Q: What does r²SCAN give for Na₅SrNbP₄ in Cmc2₁, #36 (temperature: 300)?
A: The c-axis phonon thermal conductivity κph at T = 300 K (Boltzmann transport equation, r²SCAN meta-GGA) is 1.55 W/m-K.